Computed values

monoclinic HfO2 (P21/c), cobalt atom occupying a hafnium lattice site (Co_Hf), charge -2, spin 3/2, about C1 symmetry, nucleus: Co with 6 O at 2.06 to 2.29 Å, part of the defect and with the most spin by r2SCAN on HSE06 geometries (remark: not checked against measurements) => ⁵⁹Co NQCC 60.7 MHz